Computed values

crystal	case	theory	remark	quadrupole coupling eQVzz/h of ⁹¹Zr [MHz]	field-gradient asymmetry η
aluminum nitride (AlN)	Sc-Zr pair (Sc_Al–Zr_Al), charge 0, spin 1/2, about C1 symmetry, nucleus: Zr with 4 N at 2.04 to 2.12 Å, part of the defect and with the most spin	HSE06	not checked against measurements	33.2	0.80